Calculated properties

With transition-state theory on ωB97M-V//r2SCAN+rVV10, we obtain for the reaction O-H* + GeH4 → O-GeH3* + H2 on methylated a-SiO2 slab modeling SiOCH, bearing 2.8 Si-CH3 groups and 1.4 OH groups per nm² (1.45 nm² surface unit cell, gas-phase pressure of 10 Pa) (remark: not checked against measurements; one patch of a glass that a learned potential made; the slab may have a lower form) a log10 of the rate constant of desorption of the gaseous product in s⁻¹ (250 °C) of 12.4.